First-principles data

At the r2SCAN+U level, Ba8V7O22 [C2/m, #12] (remark: the magnetic order is undecided) shows a magnetic moment per atom of 0.2 μB/atom.

At the r2SCAN+U+rVV10 level, CoMoF7 [P21/c, #14] shows a magnetic moment per atom of 0.0 μB/atom.

At the r2SCAN+D4 level, TeO2 [P-421m, #113] shows a magnetic moment per atom of 0.0 μB/atom.

At the DFT (r2SCAN) level, LiAg2VO4 [C2221, #20] shows a magnetic moment per atom of 0.0 μB/atom.

At the DFT (r2SCAN) level, Th3Pt4Sb4 [P-43m, #215] shows a magnetic moment per atom of 0.0 μB/atom.

At the DFT (r2SCAN) level, Nb2V4InSn [Amm2] shows a magnetic moment per atom of 0.0 μB/atom.

At the DFT (r2SCAN) level, Rb3Y(AsO4)2 [P-3m1, #164] shows a magnetic moment per atom of 0.0 μB/atom.

According to r2SCAN+U, Cu3BeFe8O16 [C2, #5] has a magnetic moment per atom of 0.0 μB/atom.

At the r2SCAN+U level, Cu2Ni2O5 [C2/c, #15] shows a magnetic moment per atom of 0.0 μB/atom.

According to DFT (r2SCAN), Sc3CoPd4SbTe3 [R3m, #160] (remark: the magnetic order is undecided) has a magnetic moment per atom of 0.2 μB/atom.

According to DFT (r2SCAN), HeBa3C6 [R-3m, #166] has a magnetic moment per atom of 0.0 μB/atom.

According to DFT (r2SCAN), ordered Sn0.25Ge0.5Si0.25 [I-42d, #122] has a magnetic moment per atom of 0.0 μB/atom.

According to DFT (r2SCAN), Fe2Al2Si3 [P-1] has a magnetic moment per atom of 0.0 μB/atom.

According to r2SCAN+rVV10, Zn11Sn3Ge4Sb2Te10 [I-4m2, #119] has a magnetic moment per atom of 0.0 μB/atom.

At the DFT (r2SCAN) level, Nb3N4 [I4/mmm, #139] shows a magnetic moment per atom of 0.0 μB/atom.

At the HSE06+D3 level, gamma-In2Se3 [P61] shows a magnetic moment per atom of 0.0 μB/atom.

At the DFT (r2SCAN) level, Ge3WN4 [P63, #173] shows a magnetic moment per atom of 0.0 μB/atom.

According to DFT (r2SCAN), AgGa2ZrO6 [Pc, #7] has a magnetic moment per atom of 0.0 μB/atom.

At the DFT (r2SCAN) level, Ca4Nd4Cu3Al2O16 [Cmcm, #63] (remark: 4f moments left out) shows a magnetic moment per atom of 0.0 μB/atom.

At the DFT (r2SCAN) level, Ni5H4 [R-3m, #166] shows a magnetic moment per atom of 0.0 μB/atom.

At the DFT (r2SCAN) level, LaCuZrN2 [P-1, #2] shows a magnetic moment per atom of 0.0 μB/atom.

At the DFT (r2SCAN) level, Li2CaCrC2H2 [P63/mmc, #194] shows a magnetic moment per atom of 0.0 μB/atom.

According to DFT (r2SCAN), YMo2N5 [Pnma, #62] has a magnetic moment per atom of 0.0 μB/atom.

According to DFT (r2SCAN), Ir2Zn3Sn5 [P-3m1, #164] has a magnetic moment per atom of 0.0 μB/atom.